Calculated properties

r2SCAN+U predicts that hexagonal Mn5O8Zn3 (P63mc) has a magnetization M of 0.00 μB per atom.